{"compound": "Pb adatom on freestanding h-BN monolayer with a one-ring, six-atom pore, 6 rim atoms each bonded to one H", "method": "rev-vdW-DF2 on r2SCAN+rVV10 geometries", "remark": "not checked against measurements; assumes that the spin changes freely", "through-plane migration barrier across the sheet from the landing site [eV]": 1.09}
{"compound": "the gas-phase ion-pair formation e⁻ + Co(CO)(NO)(PF3) → Co(NO)(PF3)⁻ + CO⁺ + e⁻", "method": "B2GP-PLYP-D3(BJ)//ωB97X-D3(BJ)", "remark": "not checked against measurements", "thermochemical reaction threshold ΔE(0 K) [eV]": 14.13}
{"compound": "gaseous XeF⁺", "system": "singlet, cation of: xenon monofluoride", "method": "ωB97X-D3(BJ)", "Xe–F separation [Å]": 1.855}
{"compound": "bare Ru(0001)", "system": "band of the skeletal bend at C bonded to two C and N (mixed with the skeletal bend at CH bonded to two C and Ru; the 3rd highest in wavenumber of 3 such; one mode per cell) at the reacting site after the step aniline → NHPh* + H* (aniline dissociates at a bond to H), 1.0 nm² cell", "method": "r2SCAN+rVV10", "remark": "the product may have lower forms", "portion of the band attributable to the stated motion [%]": 44}
{"compound": "a-SiO2 with a surface OH coverage of 4.1 per nm²", "system": "reaction [C2H3O2]* + Ru(EtCp)(NC4H4) → EtCp* + [C2H3O2]Ru(NC4H4) (Ru(EtCp)(NC4H4) = (ethylcyclopentadienyl)(pyrrolyl)ruthenium) at a full inhibitor layer of acetic acid (bound by AcOH + OH* → C2H3O2* + H2O; 3.4 per nm²), less one molecule per cell,, 1.45 nm² supercell, gas pressure 10 Pa", "method": "transition-state theory on rev-vdW-DF2//r2SCAN+rVV10", "remark": "not checked against measurements; from a constrained structure, not a true saddle; one patch of a glass that a learned potential made; the slab has a lower form; with estimated vibrations", "log10(r_net / s⁻¹) per site at 150 °C, competing reactions neglected": -32.0, "log10(r_net / s⁻¹) per site at 250 °C, competing reactions neglected": -26.3, "log10(r_net / s⁻¹) per site at 350 °C, competing reactions neglected": -22.4}
{"compound": "non-crystalline In-Ga oxide of metal composition In:Ga = 2:1", "system": "O atom (neighbours Ga at 1.90 Å (which has 5 O), Ga at 1.99 Å (4 O), In at 2.13 Å (6 O), In at 2.43 Å (6 O); 2.79 Å from the defect) at an O vacancy (charge +2; the missing O was bonded to 1 In and 2 Ga; nearest metals Ga at 2.3 Å, Ga at 2.4 Å, In at 2.4 Å, Ga at 3.1 Å and Ga at 3.1 Å)", "method": "DFT (r2SCAN)", "remark": "not checked against measurements; a learned potential made the glass; the structure isn't a minimum in HSE06; includes a lasting rearrangement of the glass; without the cell's charged background, about 0.2 eV higher per unit of positive charge; with the core hole its sign may differ", "initial-state O 1s binding energy relative to the average for oxygen in the defect-free film [eV]": 0.66, "change in the atom's initial-state O 1s binding energy on introducing the defect [eV]": 0.98}
{"compound": "B2 NiAl", "space_group": "Pm-3m", "system": "geometry optimized at the r²SCAN level", "method": "DFT (PBEsol)", "ρλ at constant λ [×10⁻¹⁶ Ω m²]": 7.25}
{"compound": "F adatom layer on Ti5Si3(0001) terminated by both Si and Ti atoms", "system": "1.44 nm² surface supercell", "method": "rev-vdW-DF2", "remark": "not checked against measurements", "mean formation energy per adsorbate at 4.2 per nm², against F2(g) [eV]": -4.78, "mean formation energy per adsorbate at 6.3 per nm², against F2(g) [eV]": -4.53, "mean formation energy per adsorbate at 8.3 per nm², against F2(g) [eV]": -4.32}
{"compound": "reaction CH2NH2* → CHNH2* + H* on Si-terminated ZrSi2(021) (axes c < a < b)", "method": "harmonic transition-state theory on rev-vdW-DF2", "remark": "this method missed its lab check on barriers", "lg(k_fwd/s⁻¹) at 200 °C": 1.4, "lg(k_fwd/s⁻¹) at 300 °C": 3.4, "lg(k_fwd/s⁻¹) at 400 °C": 4.8, "log₁₀(k_−1/s⁻¹), reverse step, per site with θ = 1 for each reacting adsorbate, T = 300 °C": 4.5}
{"compound": "t-ZrO2", "system": "C_Zr defect", "method": "r2SCAN with HSE06 band edges", "maximum stable charge state, q_max [e]": 4, "lowest thermodynamically stable charge state [e]": -4}
{"compound": "amorphous In-Ga-Zn oxide (In:Ga:Zn = 1:1:2)", "system": "O atom (neighbours Zn at 1.83 Å (which has 4 O), Zn at 1.91 Å (4 O), Zn at 1.92 Å (4 O)), defect-free, quenched sample 1", "method": "LAK ΔSCF on r2SCAN geometries", "remark": "not checked against measurements; a learned potential made the glass", "O 1s chemical shift in binding energy, referenced to the average of all O sites in the defect-free film [eV]": -0.73}
{"compound": "Si2ON2", "space_group": "Cmc21", "system": "H on O's site", "method": "hybrid DFT (HSE06)", "remark": "the carriers may be the host's own; a further charge may be stable; this method missed its lab check", "maximum stable charge state, q_max [e]": 1}
{"compound": "added hydrogen atom in amorphous Pd78Cu6Si16", "system": "avg. over cells, w/o ZPE", "method": "DFT (r2SCAN)", "remark": "this method missed its lab check on diffusion barriers; a lowest site has an imaginary mode, so a lower one may exist; a learned potential made the glass", "dissolution energy per atom from gaseous H2 at the most stable site [eV]": -0.20}
{"compound": "c-BN", "system": "H_i defect, in the q = -1 charge state", "method": "hybrid DFT (HSE06)", "4th to 6th shortest H–N interatomic distance [Å]": 1.86, "H–N stretching force constant for the 4th to 6th nearest N atoms [eV/Å²]": 6.1}
{"compound": "the gas-phase ion-pair formation e⁻ + CFBrI → CFBr⁺ + I⁻ + e⁻", "method": "PBE0-D3(BJ)//ωB97X-D3(BJ)", "remark": "not checked against measurements", "thermochemical reaction threshold ΔE(0 K) [eV]": 8.24}
{"compound": "surface reaction Hacac(ads) → acac(ads) + H(ads) on Mo(321)", "system": "Hacac: acetylacetone (enol), acac: acetylacetonate", "method": "rev-vdW-DF2", "remark": "this method missed its lab check", "energy barrier for the surface reaction from the adsorbed initial state [eV]": 0.49, "transition-state energy referenced to the vapour-phase reactant [eV]": -2.40}
{"compound": "asymmetric 52.2° grain boundary (3 -4 0)/(2 -11 10) (Σ75) in bcc Nb", "method": "DFT (PBEsol)", "remark": "not checked against measurements; may depend on the cell's size", "grain boundary formation energy [J/m2]": 1.08}
{"compound": "polar orthorhombic (Pca21) HfO2 with Sc on 6.25% of the cation sites and compensating vacancies on 1.56% of the O sites", "system": "(001) film, +2% biaxial strain, Hf30Sc2O63 SQS cell, single domain, axis 1 = long axis, axis 3 ∥ P (fluorite reference)", "method": "DFT (r2SCAN)", "remark": "not checked against measurements", "C11 [GPa]": 226, "C22 [GPa]": 368, "C33 [GPa]": 365, "C23 [GPa]": 107, "C13 [GPa]": 60, "C12 [GPa]": 65}
{"compound": "diamond(111) with each topmost C atom bonded to one H atom", "system": "band of the C-H stretch of CH bonded to three C (one mode per cell) at the reacting site before the step C-H* + HfCl4 → C-HfCl3* + HCl, 0.9 nm² supercell", "method": "DFT (PBEsol)", "ω_harm [cm-1]": 2860}
{"compound": "the reaction CNH* → CN* + H* on W(110)", "method": "RPBE//rev-vdW-DF2", "energy barrier for the surface reaction from the adsorbed initial state [eV]": 0.90}
{"compound": "Si(110) with a monolayer of H (one on each outermost Si atom)", "system": "etch step (*Si)(*SiH)2Si(OH) + H2O(g) → (*Si)(*SiH)Si(OH)2 + *SiH2 (H2O breaking the Si-Si chain bond), 1.25 nm² supercell", "method": "HSE06-D3(BJ)//r2SCAN+rVV10", "remark": "not checked against measurements", "adsorption energy ΔE_ads of the unreacted species (more negative = more strongly bound) [eV]": -0.34, "energy change on forming the product from the separated reactants [eV]": 0.36, "reaction energy E_rxn of product formation at the best site located, referenced to infinitely separated reactants [eV]": 0.23}
{"compound": "breaking of the Y-O bond in a cluster model of Y2O3, Y(OH)2(H2O)-OY(OH)2(H2O), on reaction with F⁻ in the aqueous phase", "system": "explicit solvation by 3 further H2O, 1 mol dm⁻³ etchant, mechanism in which the metal first coordinates the new ligand", "method": "r2SCAN-D4/SMD//B3LYP-D4", "remark": "this method missed its lab check; the metal has fewer neighbors than in many solids, so may react far more easily than its film; the metal may hold too few waters; ωB97M-V's barriers on metals are below measured ones; forms with a further bridge, which can be much lower, were left out", "Gibbs free energy barrier at 25 °C (largest rise from the reactants or any preceding minimum) [kJ mol⁻¹]": 60.2, "log10 k (Eyring, per bond, k in s⁻¹, 25 °C, 1 M etchant)": 2.2}
{"compound": "amorphous In-Ga-Zn oxide (In:Ga:Zn = 5:1:6)", "system": "O atom (bonded to 1 Ga and 2 Zn; 3.29 Å from the defect) at interstitial H (charge +1; as a hydroxyl; nearest metals Zn at 2.4 Å, Zn at 2.5 Å, In at 2.5 Å, Zn at 2.5 Å and Ga at 2.6 Å)", "method": "DFT (r2SCAN)", "remark": "such values missed their lab check; a learned potential made the glass", "C_Q(¹⁷O) [MHz]": 3.68, "ηQ": 0.60}
{"compound": "HOBr → OH + Br (gas phase)", "method": "B2GP-PLYP-D3(BJ)//ωB97X-D3(BJ)", "remark": "not checked against measurements", "BDE at 0 K [eV]": 1.97}
{"compound": "β-Si3N4(0001) with 6.0 NH2 and 6.0 NH per nm²", "system": "reaction N-Si(SiCl3)Cl2* + NH3 → N-Si(SiCl3)Cl(NH2)* + HCl (co-reactant's ligand exchange; following N-H* + Si2Cl6 → N-Si(SiCl3)Cl2* + HCl; the grafted Si is bonded to one NH of the surface; SiCl3 = trichlorosilyl), 1.50 nm² cell", "method": "transition-state theory on ωB97M-V//r2SCAN+rVV10", "remark": "r2SCAN+rVV10 missed its lab check on barriers; the products lie above the transition state; the saddle may be that of another motion", "log10 of the rate constant in s⁻¹ from the adsorbed state at 300 °C": 9.0, "log10 of the rate constant in s⁻¹ from the adsorbed state at 400 °C": 9.9}
{"compound": "c-In2O3", "system": "(Ga_In + O_i) complex, charge state 0, at the In site coordinated by 6 O at 2.13–2.23 Å", "method": "DFT (r2SCAN)", "Bader charge on a single In atom at 4.0 Å from the defect centre [e]": 1.93, "Bader charge on a single In atom at 4.1 Å from the defect centre [e]": 1.93, "Bader charge on a single O atom at 5.3 Å from the defect centre [e]": -1.29}
{"compound": "reaction Al(C2H5)2(acac)* → Al(C2H5)(acac)* + C2H5* on Al/Ir-terminated IrAl(110)", "system": "acac: acetylacetonate", "method": "harmonic transition-state theory on RPBE//rev-vdW-DF2", "remark": "a bond is so stretched that an adsorbate may be little more than its pieces; the reactant is unbound in this method, so this means little", "lg(k_fwd/s⁻¹) at 200 °C": 11.2, "lg(k_fwd/s⁻¹) at 300 °C": 11.6, "lg(k_fwd/s⁻¹) at 400 °C": 11.9}
{"compound": "an isolated pair of neutral Cl and Y atoms", "system": "lowest electronic state found, relative to the separate atoms", "method": "scalar-relativistic Hartree-Fock", "remark": "not checked against measurements", "interatomic potential at 0.2 Å [eV]": 11996.7, "interatomic potential at 0.25 Å [eV]": 7340.9, "interatomic potential at 0.3 Å [eV]": 4803.0, "interatomic potential at 0.35 Å [eV]": 3335.8, "interatomic potential at 0.4 Å [eV]": 2411.0, "interatomic potential at 0.45 Å [eV]": 1726.0}
{"compound": "N/Rh(110)", "system": "1.6 × 10¹⁴ N atoms/cm², lowest-energy position", "method": "rev-vdW-DF2", "height of N relative to the top atomic plane of the clean surface [Å]": 1.23, "minimum N–Rh interatomic distance [Å]": 1.80, "N Bader charge [e]": -0.59}
{"compound": "amorphous WO3 with 4.1 OH per nm² (a model of tungsten's native oxide)", "system": "H2 adsorbed on a full inhibitor layer of (dimethylamino)trimethylsilane (bound by SiMe3(NMe2) + H* → SiC3H9* + C2H7N; 2.7 per nm²), 1.46 nm² cell, gas at 10 Pa", "method": "transition-state theory on HSE06-D3(BJ)//r2SCAN+rVV10", "remark": "r2SCAN+rVV10 missed its lab check on layers' densities and losses; one patch of a glass that a learned potential made", "log₁₀ of the equilibrium fractional surface coverage of the undissociated molecule at 250 °C, reactions excluded": -7.6}
{"compound": "SiO2 on Si(001) under 1.5% biaxial tension", "system": "Si atom (bonded to 3 O at 1.64 to 1.65 Å and 1 Si at 2.42 Å; 1.5 Å from the defect's centre; 1.3 Å into the amorphous SiO2 from the interface) at an O vacancy (charge 0; 2.6 Å into the amorphous SiO2 from the interface) in a stack", "method": "r2SCAN ΔSCF on HSE06 geometries", "remark": "atoms' shifts narrowly missed their lab check; one small model of the interface; the frozen core made Si's shifts 12% too large in test molecules; includes this model's interface dipole", "Si 2p XPS chemical shift from the mean binding energy inside the defect-free silicon [eV]": 3.17}
{"compound": "S adsorbed on clean Cu(110), coverage 16.7 nm⁻²", "system": "surface unit cell of 0.72 nm²", "method": "r2SCAN+rVV10", "remark": "a rebuilt layer, which a real surface needn't reach", "total number of ruptured back bonds in the cell": 54}